DFT results

CsCl-type PuTe
functional: r2SCAN+rVV10
formation enthalpy: -1.42 eV/atom

francium niobium fluoride (Fr$_{3}$NbF$_{8}$) (I$\bar{4}$2m, #121)
functional: r²SCAN
hole effective mass m$_{h}$* in the (001) plane: 42 m₀

Ti-Rh-Au compound TiRhAu (Imm2, #44)
functional: r²SCAN
avg. Bader vol. (Ti): 9.3 Å3
avg. Bader vol. (Rh): 17.6 Å3
avg. Bader vol. (Au): 20.1 Å3

C$_{18}$H$_{12}$Cl$_{2}$N$_{2}$O$_{4}$ (P$\bar{1}$, #2)
functional: HSE06
computed E$_{g}$: 1.71 eV

zinc beryllium telluride (ZnBeTe$_{2}$) (P3m1, #156)
functional: HSE06
computed E$_{g}$: 2.54 eV

strontium platinum tin arsenide (Sr$_{2}$Pt$_{4}$Sn$_{3}$As) (P$\bar{4}$m2, #115)
functional: r²SCAN
imaginary part of the interband dielectric function at 0.5 eV: 73
imaginary part of the interband dielectric function at 0.75 eV: 47
imaginary part of the interband dielectric function at 1 eV: 35
imaginary part of the interband dielectric function at 1.25 eV: 35
imaginary part of the interband dielectric function at 1.5 eV: 19
imaginary part of the interband dielectric function at 2 eV: 13

magnesium iron titanium oxide (MgFeTi$_{4}$O$_{10}$) (Amm2, #38)
functional: r2SCAN+U
elastic stiffness C11: 277 GPa
elastic stiffness C12: 117 GPa
elastic stiffness C13: 102 GPa
elastic stiffness C22: 319 GPa
elastic stiffness C23: 158 GPa
elastic stiffness C33: 290 GPa

CeCoSb2 (P4/nmm)
functional: r²SCAN
resistivity–mean free path product along the worst axis: 74.7 ×10⁻¹⁶ Ω m²
degree of transport spin polarisation: 48 %